Calculated properties

| Compound | Space group | System | Method | Remark | Seebeck coefficient at 600 K (doping 1e+18 per cm³) [μV/K] | Seebeck coefficient at 600 K (doping 1e+19 per cm³) [μV/K] | Seebeck coefficient at 600 K (doping 1e+20 per cm³) [μV/K] | Seebeck coefficient at 600 K (doping 1e+21 per cm³) [μV/K] |
|---|---|---|---|---|---|---|---|---|
| Tl2SnCl6 (thallium hexachlorostannate) | Fm-3m | positive charge carriers (holes) | r²SCAN with spin–orbit coupling | - | 807 | 609 | 411 | 214 |
| rubidium antimonide RbSb2 | C2/m | n-type conduction | HSE06 with spin–orbit coupling | - | -599 | -404 | -225 | -91 |
| half-Heusler zirconium nickel tin | F-43m | positive charge carriers (holes) | r²SCAN with spin–orbit coupling | The undoped crystal's own electrons and holes change the coefficient by 10 μV/K or more up to 10¹⁸ per cm³ at 600 K and up to 10²⁰ at 900 K, and the second set's often at heavier doping and lower temperature too. Those values, of which some even have their sign reversed, hang on the gap, and on giving electrons and holes the same relaxation time. HSE06 gives these bands a gap of 0.58 eV | 280 | 501 | 314 | 132 |
| YbAgBi intermetallic | P6_3mc | positive charge carriers (holes) | r²SCAN with spin–orbit coupling | The undoped crystal's own electrons and holes change the coefficient by 10 μV/K or more up to 10²¹ per cm³ at 300 K, up to 10²¹ at 600 K and up to 10²¹ at 900 K, and the second set's often at heavier doping and lower temperature too. Those values, of which some even have their sign reversed, hang on the overlap, and on giving electrons and holes the same relaxation time. r2SCAN can close a real gap | -77 | -77 | -78 | -84 |